Calculated properties

At the r²SCAN level, Co1 Mg4 Rh3 Si2 (Amm2, orthorhombic) shows an average nearest-neighbor distance around Rh (CN = 3) of 2.394 Å.